Relaxed structures from a DFT study of atomic Cl adsorbed on Si-terminated C54-TiSi2(111) precovered with 5.9 I per nm²

They can include metastable forms and reference structures, such as a clean host or a free molecule. Learned potentials proposed many of the starting structures, and made any amorphous part.

A slab (ClI8Si48Ti24), relaxed in rev-vdW-DF2 with the first 30 atoms held:
81
Lattice="11.8869 0 0 -3.2621 11.4608 0 0 0 22.5" pbc="T T F"
Si 0.07 2.651 6
Si 6.014 2.651 6
Si 2.945 6.471 6
Si 8.889 6.471 6
Si -0.123 10.292 6
Si 5.82 10.292 6
Si 3.042 1.896 6.934
Si 8.986 1.896 6.934
Si -0.026 5.716 6.934
Si 5.917 5.716 6.934
Si 2.849 9.536 6.934
Si 8.792 9.536 6.934
Ti 5.072 0.384 7.256
Ti 11.016 0.384 7.256
Ti 2.004 4.204 7.256
Ti 7.947 4.204 7.256
Ti -1.065 8.024 7.256
Ti 4.879 8.024 7.256
Ti -0.968 3.448 8.19
Ti 4.975 3.448 8.19
Ti 1.907 7.269 8.19
Ti 7.85 7.269 8.19
Ti -1.162 11.089 8.19
Ti 4.782 11.089 8.19
Si 1.062 1.936 8.512
Si 7.005 1.936 8.512
Si 3.937 5.757 8.512
Si 9.88 5.757 8.512
Si 0.868 9.577 8.512
Si 6.812 9.577 8.512
Si 3.944 1.191 9.417
Si 9.906 1.208 9.436
Si 0.919 5.041 9.431
Si 3.775 8.861 9.434
Si 6.879 5.022 9.468
Si -2.191 8.869 9.455
Si 2.904 3.441 9.701
Si 8.875 3.473 9.748
Si -0.192 7.313 9.728
Si 5.783 7.282 9.699
Si 2.694 11.111 9.732
Si 8.663 11.132 9.716
Si -0.077 2.698 10.492
Si 5.888 2.675 10.52
Si 2.866 6.556 10.49
Si 5.709 10.332 10.486
Si 8.825 6.534 10.664
Si -0.186 10.304 10.66
Ti 4.809 4.942 11.043
Ti 1.967 1.177 11.079
Ti 7.946 1.166 11.147
Ti -1.024 5.003 11.109
Ti 1.856 8.794 11.111
Ti 7.733 8.811 11.223
Ti 4.921 0.325 11.996
Ti 10.927 0.473 11.97
Ti 1.99 4.241 11.956
Ti 7.781 4.172 11.976
Si 6.74 6.449 12.019
Ti -1.168 8.038 12.045
Ti 4.801 8.046 11.952
Si 3.913 2.66 12.149
Si -2.239 10.404 12.072
Si 9.823 2.772 12.223
Si 0.87 6.501 12.16
Si 3.672 10.327 12.297
Si 3.253 6.273 12.822
Si 5.995 10.191 12.833
Si 6.186 2.366 12.885
Si 0.267 2.595 12.853
Si 9.492 5.531 13.257
Si -0.299 10.751 13.299
I 8.647 8.019 14.032
I 0.53 7.841 14.47
I 2.812 11.183 14.744
I 1.743 3.611 14.83
I 6.839 3.777 14.913
I 4.642 7.364 14.851
I 7.037 11.453 14.881
Cl 10.206 5.036 15.182
I -0.964 11.149 15.743

A slab (ClI8Si48Ti24), relaxed in rev-vdW-DF2 with the first 30 atoms held:
81
Lattice="11.8869 0 0 -3.2621 11.4608 0 0 0 22.5" pbc="T T F"
Si 0.07 2.651 6
Si 6.014 2.651 6
Si 2.945 6.471 6
Si 8.889 6.471 6
Si -0.123 10.292 6
Si 5.82 10.292 6
Si 3.042 1.896 6.934
Si 8.986 1.896 6.934
Si -0.026 5.716 6.934
Si 5.917 5.716 6.934
Si 2.849 9.536 6.934
Si 8.792 9.536 6.934
Ti 5.072 0.384 7.256
Ti 11.016 0.384 7.256
Ti 2.004 4.204 7.256
Ti 7.947 4.204 7.256
Ti -1.065 8.024 7.256
Ti 4.879 8.024 7.256
Ti -0.968 3.448 8.19
Ti 4.975 3.448 8.19
Ti 1.907 7.269 8.19
Ti 7.85 7.269 8.19
Ti -1.162 11.089 8.19
Ti 4.782 11.089 8.19
Si 1.062 1.936 8.512
Si 7.005 1.936 8.512
Si 3.937 5.757 8.512
Si 9.88 5.757 8.512
Si 0.868 9.577 8.512
Si 6.812 9.577 8.512
Si 9.926 1.221 9.427
Si 0.905 5.038 9.431
Si -2.193 8.832 9.418
Si 3.773 8.851 9.439
Si 4.003 1.203 9.469
Si 6.819 5.046 9.453
Si 2.91 3.464 9.701
Si 8.824 3.49 9.737
Si -0.181 7.291 9.726
Si 5.786 7.309 9.715
Si 8.645 11.085 9.695
Si 2.74 11.117 9.754
Si -0.018 2.728 10.485
Si 2.837 6.514 10.489
Si -0.242 10.323 10.518
Si 5.671 10.331 10.491
Si 8.822 6.477 10.646
Si 5.959 2.706 10.676
Ti 1.929 1.128 11.047
Ti 8.008 1.181 11.122
Ti -1.013 4.972 11.1
Ti 1.807 8.808 11.149
Ti 7.718 8.807 11.079
Ti 4.858 4.988 11.217
Ti 4.889 0.346 11.978
Ti 11.005 0.422 11.957
Si 3.869 2.633 12.018
Ti 1.932 4.232 11.953
Ti 7.843 4.222 12.041
Ti -1.221 7.95 11.99
Ti 4.788 8.124 11.967
Si 6.761 6.578 12.064
Si -2.226 10.287 12.127
Si 9.887 2.694 12.217
Si 3.664 10.416 12.237
Si 0.808 6.511 12.292
Si 0.371 2.469 12.824
Si 3.13 6.373 12.837
Si 0.043 9.979 12.882
Si 5.999 10.274 12.851
Si 6.616 1.675 13.264
Si 8.709 6.902 13.274
I 5.79 4.188 14.037
Cl 9.359 3.857 14.108
I -0.092 7.303 14.735
I 7.756 11.084 14.788
I 1.714 3.567 14.862
I 4.171 7.649 14.88
I 0.593 11.428 14.902
I 7.469 1.082 15.566
I 8.093 7.059 15.747

A slab (ClI8Si48Ti24), relaxed in rev-vdW-DF2 with the first 30 atoms held:
81
Lattice="11.8869 0 0 -3.2621 11.4608 0 0 0 22.5" pbc="T T F"
Si 0.07 2.651 6
Si 6.014 2.651 6
Si 2.945 6.471 6
Si 8.889 6.471 6
Si -0.123 10.292 6
Si 5.82 10.292 6
Si 3.042 1.896 6.934
Si 8.986 1.896 6.934
Si -0.026 5.716 6.934
Si 5.917 5.716 6.934
Si 2.849 9.536 6.934
Si 8.792 9.536 6.934
Ti 5.072 0.384 7.256
Ti 11.016 0.384 7.256
Ti 2.004 4.204 7.256
Ti 7.947 4.204 7.256
Ti -1.065 8.024 7.256
Ti 4.879 8.024 7.256
Ti -0.968 3.448 8.19
Ti 4.975 3.448 8.19
Ti 1.907 7.269 8.19
Ti 7.85 7.269 8.19
Ti -1.162 11.089 8.19
Ti 4.782 11.089 8.19
Si 1.062 1.936 8.512
Si 7.005 1.936 8.512
Si 3.937 5.757 8.512
Si 9.88 5.757 8.512
Si 0.868 9.577 8.512
Si 6.812 9.577 8.512
Si 3.944 1.191 9.418
Si 9.907 1.208 9.437
Si 0.918 5.041 9.431
Si 3.776 8.861 9.434
Si 6.879 5.022 9.468
Si -2.191 8.869 9.455
Si 2.903 3.441 9.701
Si 8.875 3.472 9.749
Si -0.192 7.314 9.729
Si 5.783 7.283 9.699
Si 2.694 11.111 9.731
Si 8.663 11.132 9.716
Si -0.079 2.7 10.49
Si 5.888 2.675 10.519
Si 2.866 6.556 10.489
Si 5.708 10.332 10.485
Si 8.824 6.534 10.665
Si -0.187 10.304 10.659
Ti 4.808 4.941 11.042
Ti 1.965 1.178 11.079
Ti 7.946 1.166 11.149
Ti -1.023 5.004 11.111
Ti 1.857 8.794 11.111
Ti 7.732 8.812 11.222
Ti 4.92 0.326 11.995
Ti 10.925 0.474 11.969
Ti 1.987 4.24 11.954
Ti 7.778 4.172 11.976
Si 6.739 6.449 12.018
Ti -1.17 8.037 12.045
Ti 4.8 8.047 11.952
Si 3.909 2.658 12.149
Si -2.24 10.404 12.072
Si 9.821 2.775 12.229
Si 0.873 6.503 12.161
Si 3.671 10.328 12.298
Si 3.255 6.269 12.822
Si 5.992 10.193 12.832
Si 6.183 2.368 12.886
Si 0.262 2.599 12.85
Si 9.49 5.528 13.257
Si -0.302 10.76 13.301
I 8.649 8.018 14.036
I 0.527 7.847 14.466
I 2.809 11.194 14.744
I 1.729 3.617 14.834
I 6.825 3.788 14.914
I 4.629 7.364 14.852
I 7.034 11.451 14.881
Cl 10.199 5.037 15.185
I -0.964 11.152 15.747

A slab (ClI8Si48Ti24), relaxed in rev-vdW-DF2 with the first 30 atoms held:
81
Lattice="11.8869 0 0 -3.2621 11.4608 0 0 0 22.5" pbc="T T F"
Si 0.07 2.651 6
Si 6.014 2.651 6
Si 2.945 6.471 6
Si 8.889 6.471 6
Si -0.123 10.292 6
Si 5.82 10.292 6
Si 3.042 1.896 6.934
Si 8.986 1.896 6.934
Si -0.026 5.716 6.934
Si 5.917 5.716 6.934
Si 2.849 9.536 6.934
Si 8.792 9.536 6.934
Ti 5.072 0.384 7.256
Ti 11.016 0.384 7.256
Ti 2.004 4.204 7.256
Ti 7.947 4.204 7.256
Ti -1.065 8.024 7.256
Ti 4.879 8.024 7.256
Ti -0.968 3.448 8.19
Ti 4.975 3.448 8.19
Ti 1.907 7.269 8.19
Ti 7.85 7.269 8.19
Ti -1.162 11.089 8.19
Ti 4.782 11.089 8.19
Si 1.062 1.936 8.512
Si 7.005 1.936 8.512
Si 3.937 5.757 8.512
Si 9.88 5.757 8.512
Si 0.868 9.577 8.512
Si 6.812 9.577 8.512
Si 3.966 1.218 9.431
Si 9.921 1.215 9.441
Si 0.905 5.033 9.444
Si 6.844 5.036 9.429
Si -2.167 8.857 9.431
Si 3.79 8.858 9.44
Si 2.928 3.459 9.724
Si 8.822 3.469 9.715
Si -0.185 7.3 9.703
Si 5.802 7.273 9.719
Si 2.685 11.113 9.708
Si 8.677 11.096 9.723
Si -0.024 2.72 10.495
Si 2.877 6.548 10.51
Si 5.75 10.362 10.505
Si 5.928 2.651 10.622
Si 8.796 6.479 10.598
Si -0.204 10.307 10.645
Ti 1.967 1.143 11.094
Ti 7.98 1.159 11.099
Ti 4.86 4.948 11.098
Ti -1.054 4.985 11.112
Ti 1.839 8.806 11.083
Ti 7.742 8.765 11.113
Ti 4.976 0.383 11.974
Ti 10.933 0.411 11.961
Ti 1.924 4.237 11.966
Ti 7.845 4.198 11.974
Ti -1.152 8.025 11.96
Ti 4.809 8.041 11.964
Si 3.849 2.647 12.152
Si 0.861 6.524 12.18
Si 6.75 6.47 12.158
Si -2.258 10.298 12.156
Si 3.72 10.327 12.204
Si 9.836 2.696 12.274
Si 0.318 2.444 12.838
Si 6.084 10.059 12.85
Si 3.231 6.233 12.854
Si 5.891 3.039 13.206
Si 8.857 6.732 13.177
Si -0.239 10.755 13.247
Cl 9.008 3.526 14.216
I 0.222 7.696 14.525
I 3.018 11.387 14.565
I 1.38 3.701 14.842
I 4.388 7.447 14.834
I 7.25 11.211 14.842
I 5.45 3.547 15.662
I 8.386 7.02 15.665
I -0.782 11.272 15.69

A slab (ClI8Si48Ti24), relaxed in rev-vdW-DF2 with the first 30 atoms held:
81
Lattice="11.8869 0 0 -3.2621 11.4608 0 0 0 22.5" pbc="T T F"
Si 0.07 2.651 6
Si 6.014 2.651 6
Si 2.945 6.471 6
Si 8.889 6.471 6
Si -0.123 10.292 6
Si 5.82 10.292 6
Si 3.042 1.896 6.934
Si 8.986 1.896 6.934
Si -0.026 5.716 6.934
Si 5.917 5.716 6.934
Si 2.849 9.536 6.934
Si 8.792 9.536 6.934
Ti 5.072 0.384 7.256
Ti 11.016 0.384 7.256
Ti 2.004 4.204 7.256
Ti 7.947 4.204 7.256
Ti -1.065 8.024 7.256
Ti 4.879 8.024 7.256
Ti -0.968 3.448 8.19
Ti 4.975 3.448 8.19
Ti 1.907 7.269 8.19
Ti 7.85 7.269 8.19
Ti -1.162 11.089 8.19
Ti 4.782 11.089 8.19
Si 1.062 1.936 8.512
Si 7.005 1.936 8.512
Si 3.937 5.757 8.512
Si 9.88 5.757 8.512
Si 0.868 9.577 8.512
Si 6.812 9.577 8.512
Si 3.945 1.191 9.417
Si 9.907 1.209 9.436
Si 0.918 5.041 9.431
Si 3.776 8.861 9.434
Si 6.879 5.022 9.468
Si -2.191 8.869 9.455
Si 2.903 3.441 9.701
Si 8.874 3.472 9.748
Si -0.193 7.314 9.728
Si 5.783 7.282 9.699
Si 2.694 11.111 9.732
Si 8.662 11.131 9.716
Si -0.078 2.699 10.492
Si 5.888 2.676 10.52
Si 2.865 6.554 10.489
Si 5.709 10.333 10.486
Si 8.825 6.534 10.665
Si -0.185 10.304 10.661
Ti 4.81 4.943 11.043
Ti 1.966 1.177 11.079
Ti 7.946 1.167 11.148
Ti -1.025 5.003 11.11
Ti 1.857 8.793 11.112
Ti 7.732 8.812 11.221
Ti 4.922 0.326 11.997
Ti 10.927 0.473 11.969
Ti 1.987 4.241 11.956
Ti 7.783 4.174 11.977
Si 6.74 6.449 12.02
Ti -1.168 8.037 12.046
Ti 4.801 8.047 11.952
Si 3.913 2.661 12.149
Si -2.239 10.404 12.072
Si 9.824 2.772 12.222
Si 0.87 6.501 12.159
Si 3.672 10.327 12.297
Si 3.256 6.27 12.822
Si 5.995 10.19 12.833
Si 6.188 2.366 12.886
Si 0.27 2.593 12.854
Si 9.495 5.532 13.259
Si -0.3 10.754 13.301
I 8.652 8.02 14.036
I 0.535 7.847 14.467
I 2.812 11.187 14.744
I 1.749 3.61 14.828
I 6.84 3.779 14.915
I 4.64 7.363 14.853
I 7.039 11.451 14.882
Cl 10.212 5.037 15.183
I -0.964 11.152 15.746

A slab (I8Si48Ti24), relaxed in rev-vdW-DF2 with the first 30 atoms held:
80
Lattice="11.8869 0 0 -3.2621 11.4608 0 0 0 22.5" pbc="T T F"
Si 0.07 2.651 6
Si 6.014 2.651 6
Si 2.945 6.471 6
Si 8.889 6.471 6
Si -0.123 10.292 6
Si 5.82 10.292 6
Si 3.042 1.896 6.934
Si 8.986 1.896 6.934
Si -0.026 5.716 6.934
Si 5.917 5.716 6.934
Si 2.849 9.536 6.934
Si 8.792 9.536 6.934
Ti 5.072 0.384 7.256
Ti 11.016 0.384 7.256
Ti 2.004 4.204 7.256
Ti 7.947 4.204 7.256
Ti -1.065 8.024 7.256
Ti 4.879 8.024 7.256
Ti -0.968 3.448 8.19
Ti 4.975 3.448 8.19
Ti 1.907 7.269 8.19
Ti 7.85 7.269 8.19
Ti -1.162 11.089 8.19
Ti 4.782 11.089 8.19
Si 1.062 1.936 8.512
Si 7.005 1.936 8.512
Si 3.937 5.757 8.512
Si 9.88 5.757 8.512
Si 0.868 9.577 8.512
Si 6.812 9.577 8.512
Si 3.946 1.197 9.423
Si 9.909 1.211 9.432
Si -2.168 8.871 9.433
Si 3.788 8.855 9.435
Si 0.898 5.029 9.462
Si 6.862 5.028 9.451
Si 2.92 3.451 9.729
Si 8.86 3.466 9.742
Si -0.185 7.299 9.712
Si 5.796 7.27 9.716
Si 2.686 11.104 9.721
Si 8.667 11.112 9.732
Si -0.073 2.716 10.519
Si 5.885 2.688 10.509
Si 2.873 6.534 10.501
Si 5.72 10.358 10.509
Si 8.791 6.506 10.578
Si -0.202 10.308 10.657
Ti 1.969 1.159 11.113
Ti 7.94 1.176 11.117
Ti -1.094 4.994 11.139
Ti 4.859 4.962 11.09
Ti 1.856 8.79 11.087
Ti 7.732 8.785 11.111
Ti 4.947 0.33 12.002
Ti 10.897 0.439 11.977
Ti 1.952 4.222 11.981
Ti 7.863 4.257 11.988
Ti 4.802 8.033 11.969
Ti -1.14 8.068 11.973
Si 6.766 6.508 12.147
Si -2.296 10.317 12.148
Si 3.912 2.681 12.205
Si 9.847 2.758 12.224
Si 0.844 6.509 12.162
Si 3.715 10.327 12.267
Si 3.208 6.261 12.849
Si 6.211 2.445 12.862
Si 0.289 2.484 12.872
Si 6.064 10.059 12.859
Si 8.952 6.625 13.13
Si -0.309 10.765 13.266
I 0.286 7.729 14.508
I 2.817 11.109 14.709
I 1.385 3.722 14.886
I 7.265 3.681 14.872
I 4.516 7.285 14.865
I 7.126 11.282 14.869
I 8.538 7.103 15.64
I -0.915 11.264 15.701
